Formula	System	Functional	Remark	Result
CH3CH2O adsorbed on the MeCp-precovered Rh(111) surface (1.9 MeCp/nm²)	lateral cell area: 1.57 nm²	r2SCAN+rVV10//rev-vdW-DF2	the same calculation in rev-vdW-DF2 missed its lab check on clean surfaces; the slab's lower magnetic state isn't used	ΔE_f (vs. CH4(g), H2O(g), H2(g)) 1.38 eV
chemisorbed N atom on acac-modified Ru(0001) (ligand density 2.5 nm⁻²)	1.59 nm² cell, acac: acetylacetonate	optB88-vdW//rev-vdW-DF2	the same calculation in rev-vdW-DF2 missed its lab check on clean surfaces	E_f (vs. NH3(g), H2(g)) -0.26 eV